C₂H₃O₇PU (P2₁/c, #14) was studied in r2SCAN+rVV10 (remark: without LO-TO splitting), where its highest optical phonon frequency at Γ equals 3100 cm-1.

Holes in the valence band of alpha-P$_{4}$Ru (P2$_{1}$/c) was studied in r2SCAN with spin–orbit coupling (remark: The undoped crystal's own electrons and holes change the coefficient by 10 μV/K or more up to 10¹⁹ per cm³ at 900 K, and the second set's often at heavier doping and lower temperature too. Those values hang on the gap, and on giving electrons and holes the same relaxation time. r2SCAN usually makes a gap too narrow. HSE06 gives these bands a gap of 1.49 eV), where its Seebeck coefficient at 900 K and a carrier concentration of 1e+18 cm⁻³ equals 271 μV/K, its Seebeck coefficient at 900 K and a carrier concentration of 1e+19 cm⁻³ equals 525 μV/K, its Seebeck coefficient at 900 K and a carrier concentration of 1e+20 cm⁻³ equals 352 μV/K and its Seebeck coefficient at 900 K and a carrier concentration of 1e+21 cm⁻³ equals 162 μV/K.